When the splitting of surface-bound SiHCl into surface-bound SiCl and one hydrogen adatom on the molybdenum/silicon-terminated (110) face of tetragonal MoSi2 is calculated with harmonic transition-state theory on rev-vdW-DF2 (remark: this method missed its lab check on barriers; the path may rise further; the barrier may be far too high, as the path may not begin at the reactant's lowest pose; only an estimate, as no saddle converged), the log10 of the forward rate constant in s⁻¹ (200 °C) is 7.9, the log10 of the forward rate constant in s⁻¹ (300 °C) is 8.9, the log10 of the forward rate constant in s⁻¹ (400 °C) is 9.5 and the log10 of the backward rate constant in s⁻¹ (300 °C, per site at unit coverages) is 8.4.

When the reaction 13 Al(CH3CH(CH2)CH3)3(g) + 3 TiBr4(g) → Ti3Al(s) + 12 Al(CH3CH(CH2)CH3)2Br(g) + 15/2 CH3CH(CH3)CH3(g) + 15/2 CH3C(CH2)CH3(g) is calculated with ωB97M-V with measured sublimation enthalpies and rev-vdW-DF2's formation energy of the solid (remark: this method missed its lab check), the reaction enthalpy at 298 K is -4.17 eV.

We ran r2SCAN+rVV10 on an inhibitor layer of acetic acid (bound by AcOH → C2H3O2* + ½ H2) on bare W(110) (1.48 nm² cell, 0.7 molecules per nm²) and found that its mean length of the O-W bonds to the surface is 2.07 Å, its mean Bader charge of a molecule's largest adsorbed fragment is -0.69 e and its change in the cell's dipole moment from the uninhibited surface (positive if its positive end points outward) is 0.49 e Å.

We ran harmonic transition-state theory on RPBE//rev-vdW-DF2 on breakdown of Al(CH3)ClI already adsorbed on Al/Sc-terminated Al3Sc(111) into AlClI* and CH3* and found that its log10 of the forward rate constant in s⁻¹ (200 °C) is 1.4, its log10 of the forward rate constant in s⁻¹ (300 °C) is 3.3, its log10 of the forward rate constant in s⁻¹ (400 °C) is 4.6, its log10 of the backward rate constant in s⁻¹ (300 °C, per site at unit coverages) is 7.4 and its log10 of the reaction probability per collision from the gas (300 °C) is -5.2.

We ran transition-state theory on optB88-vdW//r2SCAN+rVV10 on the reaction Si-H* + MoCl5 → Si-MoCl4* + HCl at a full inhibitor layer of butylphosphonic acid (bound by BuPO3H2 + H* → PC4H10O3* + H2; 5.1 per nm²), less one molecule per cell, on Si(100)-2×1:H, with a single H on every dimer atom (1.18 nm² cell, gas at 10 Pa) (remark: not checked against measurements; a higher saddle may lie on the way; an unconfirmed saddle; the separated products may be too high; with estimated vibrations) and found that its log10 of the net rate per site in s⁻¹, ignoring competing reactions (250 °C) is -22.4, its log10 of the net rate per site in s⁻¹, ignoring competing reactions (400 °C) is -17.4 and its log10 of the net rate per site in s⁻¹, ignoring competing reactions (550 °C) is -14.2.

We ran optB88-vdW//rev-vdW-DF2 on the reaction SiO* → O* + Si* on Si-terminated C54-TiSi2(111) (remark: not checked against measurements; the surface itself rearranges) and found that its reaction energy (each species adsorbed separately) is -0.06 eV.

When an In atom (bonded to 5 O and 1 H; to 5 O without the defect; 2.04 Å from the defect) at interstitial H (charge -1; as H on metal; nearest metals In at 1.9 Å, In at 2.0 Å, In at 3.6 Å, In at 3.7 Å and In at 3.7 Å) in low-density amorphous InGaZnO4 (5.53 g/cm³) is calculated with LAK on r2SCAN geometries (remark: such values missed their lab check, which had only other elements; a learned potential made the glass; usually not the lowest form at this charge), the quadrupole coupling C_Q of ¹¹⁵In is -203 MHz.

When vacancy-mediated Ag diffusion in TaN in #187 (on Ta's site, paired with a vacancy of Ta, rich limits set by the pure elements or spontaneous vacancies, ignoring other compounds) is calculated with optB86b-vdW on r2SCAN geometries (remark: the same calculation in r2SCAN missed its lab check; diffusion in real samples may be far faster), the activation energy of diffusion with equilibrium vacancies (Ta-rich) is 6.10 eV and the activation energy of diffusion with equilibrium vacancies (N-rich) is 3.43 eV.

We ran HSE06 on CuHf2Si4 in #63 (r2SCAN structure, axes c < a < b) and found that its ballistic conductance per area (across the (001) plane) is 0.361 ×10¹⁵ S/m², its ballistic conductance per area (across the (100) plane) is 0.418 ×10¹⁵ S/m², its ballistic conductance per area (across the (010) plane) is 0.174 ×10¹⁵ S/m², its ballistic conductance per area (across the (110) plane) is 0.417 ×10¹⁵ S/m², its ballistic conductance per area (across the (101) plane) is 0.349 ×10¹⁵ S/m² and its ballistic conductance per area (across the (011) plane) is 0.361 ×10¹⁵ S/m².

We ran rev-vdW-DF2 on CH3N(CH2)CCH2 adsorbed on Si-terminated NiSi2(111) and found that its net Bader charge on the adsorbate is -1.88 e, its work function change on adsorption (one adsorbate per 1.15 nm²) is -0.54 eV and its highest harmonic wavenumber of the adsorbate is 3015 cm-1.

We ran ωB97M-V//ωB97X-D3(BJ) on the gas-phase dissociation SnMe2(NH2)2⁻ → SnMe2(NH2)⁻ + NH2 (remark: not checked against measurements; the ion is at best metastable) and found that its dissociation energy at 0 K is 1.20 eV.

We ran PBEsol + Boltzmann transport with a constant mean free path on RhLuGe in #62 (r2SCAN structure, axes b < a < c) (remark: the same calculation in r2SCAN missed its lab check) and found that its ordinary weak-field Hall coefficient at 295 K (negative if electron-like) (field along a) is 3.40 ×10⁻¹⁰ m³/C, its ordinary weak-field Hall coefficient at 295 K (negative if electron-like) (field along b) is 2.06 ×10⁻¹⁰ m³/C, its ordinary weak-field Hall coefficient at 295 K (negative if electron-like) (field along c) is -4.72 ×10⁻¹⁰ m³/C and its ordinary weak-field Hall coefficient at 295 K (negative if electron-like) (averaged over directions) is 0.246 ×10⁻¹⁰ m³/C.

We ran PBEsol ΔSCF on HSE06 geometries on an O atom (bonded to 4 Hf at 2.06 to 2.47 Å; 3.6 Å into the amorphous HfO2 from the SiO2/HfO2 interface nearest the channel's upper face) in a stack of (001) silicon with HfO2 over a nitrogen-containing SiO2 interlayer (remark: atoms' shifts narrowly missed their lab check; one small model of the interface; a final state kept from drawing electrons into an empty level; includes this model's interface dipole) and found that its core-level O 1s binding-energy shift (relative to the mean line inside the amorphous SiO2 on the channel's upper face) is -1.11 eV, its initial-state part of the O 1s shift (relative to the mean line inside the amorphous SiO2 on the channel's upper face) is 0.11 eV and its final-state (screening) part of the O 1s shift (relative to the mean line inside the amorphous SiO2 on the channel's upper face) is -1.22 eV.

When the gas-phase reaction Si(SiCl3)(OMe)3 → Si(OMe)3 + SiCl3 is calculated with r2SCAN-D4//PBE0-D3(BJ), the bond dissociation enthalpy at 298 K is 315.1 kJ/mol.

When an O_i-V_Si pair in β-Si3N4 (in its lowest form at each charge) is calculated with HSE06 (remark: the supercell may bias an open shell's anisotropy; not checked against measurements), the slope of the formation energy with tensile biaxial strain in the (001) plane (charge -3, Fermi level at the valence band top) is -138 meV/%, the slope of the formation energy with tensile strain under uniaxial stress along [100] (charge -3, Fermi level at the valence band top, minimum over orientations) is -78 meV/% and the slope of the formation energy with tensile strain under uniaxial stress along [100] (charge -3, Fermi level at the valence band top, maximum over orientations) is 3 meV/%.

When the dissociation of Al(Me-amd)(C2H5)* into Al(Me-amd)* and C2H5* on Al/Rh-terminated RhAl(110) (Me-amd: N,N'-dimethylacetamidinate) is calculated with optB88-vdW//rev-vdW-DF2 (remark: the same calculation in rev-vdW-DF2 missed its lab check), the activation barrier from the adsorbed reactant is 0.77 eV.